{"formula": "Sr32HfV7N32", "sg": "P1, No. 1", "xc": "r2SCAN", "V/N [Å3/atom]": 18.8}
{"formula": "SrAu5In", "sg": "I-4m2, No. 119", "xc": "r2SCAN", "ΔE_ads(COOH) at the r²SCAN level [eV]": -1.36, "ΔE_ads(HCOO) at the r²SCAN level [eV]": -2.42, "COOH adsorption energy minus HCOO adsorption energy with the r2SCAN meta-GGA functional [eV]": 1.065}
{"formula": "MnP-type PtGe", "xc": "r2SCAN+rVV10", "ρ [g/cm^3]": 13.71, "E_compound − E_competing phases [meV/atom]": -36, "cohesive energy of the solid [eV atom⁻¹]": 5.57, "N(E_F) [per eV per atom]": 0.23}
{"formula": "CeCuIn", "sg": "P-62m", "xc": "r2SCAN", "remark": "the magnetic order is undecided", "magnetic moment [μ_B/atom]": 0.43}
{"formula": "FeCoSi(013) surface", "sg": "Pnma, No. 62", "xc": "r2SCAN", "surface formation energy [J m-2]": 1.83}
{"formula": "InGeSe3", "sg": "P-31m, No. 162", "xc": "HSE06+D3", "enthalpy of formation [eV atom⁻¹]": -0.50}
{"formula": "SbTeSe4(001) surface", "sg": "P2/m, No. 10", "xc": "optB88-vdW", "work function [eV]": 5.63}
{"formula": "AgCuAl2Se4", "sg": "I-42m", "case": "(102) surface", "xc": "r2SCAN", "surface formation energy [J m-2]": 0.40}